First-principles data

crystal & space group & method & result \\
\hline
Fe7Ge4 & Cmcm & r²SCAN & number of electrons in occupied 3d states per Fe atom 6.8; mean energy of the filled iron 3d states measured from the Fermi level -2.87 eV; number of electrons in occupied 4s states per Ge atom 1.5; mean energy of the filled germanium 4s states measured from the Fermi level -9.81 eV; number of electrons in occupied 4p states per Ge atom 3.2; mean energy of the filled germanium 4p states measured from the Fermi level -4.39 eV \\
Bi$_{2}$CaO$_{5}$ & C2/c & r2SCAN + SOC & spin splitting of the valence band 0.00 meV; spin-splitting parameter α of the valence band 0.00 eV Å; spin-splitting energy ΔE (CB) 0.00 meV; CB spin-splitting coefficient α 0.00 eV Å \\
magnesiotaaffeite-2N'2S (Al$_{8}$BeMg$_{3}$O$_{16}$) & - & r²SCAN & average Mg Bader charge 1.75 e; average Be Bader charge 1.75 e; average Al Bader charge 2.58 e; average O Bader charge -1.73 e \\
Be$_{2}$Na$_{6}$O$_{5}$ & P4$_{2}$/mnm & HSE & calculated smallest valence-to-conduction band separation at the same k-point 3.88 eV; calculated E$_{g}$ (with SOC) 3.58 eV \\